First-principles data

| crystal | system | functional | remark | result |
|---|---|---|---|---|
| V_O near the interfaces of SiO<sub>2</sub> on polar-terminated GaN | 5.5 Å into the amorphous SiO2 from interface 2, the N face, (000-1), of GaN against SiO2, total charge 0, reaction: Si-Si + H2 → Si-H + H-Si | DFT-HSE06 | one path at one site in one model; may include a change elsewhere in the stack; not checked against measurements | energy of the initial state relative to the neutral site alone and H2 in the gas 0.00 eV; energy of the transition state relative to the neutral site alone and H2 in the gas 1.92 eV; energy of the final state relative to the neutral site alone and H2 in the gas -1.37 eV |
| a regular Si-O bond near the interface of orthorhombic Hf0.5Zr0.5O2(100) on amorphous SiO2 | 0.1 Å into the amorphous SiO2 from interface 2, total charge 0, reaction: among the atoms of Si-O + H2, a step that breaks Si-O and H-H and forms Zr-O, Si-H and O-H | DFT-r2SCAN | one path at one site in one model; not checked against measurements | energy of the initial state relative to the neutral site alone and H2 in the gas -0.05 eV; energy of the final state relative to the neutral site alone and H2 in the gas 1.83 eV |